Within DFT (r2SCAN), ZrLuSb in I4/mmm, no. 139 is found to have a B of 85.9 GPa.